Computed values

Q: What does r2SCAN give for Li4Tb3SbS8 (R-3m)?
A: The ab-plane hole mass is 0.53 m₀ and the m*_h,∥c is 1.0 m₀.

Task: estimate the r2SCAN result for Sc2Rh5SnB2 (P4/mbm).
Answer: enthalpy of formation -0.90 eV atom⁻¹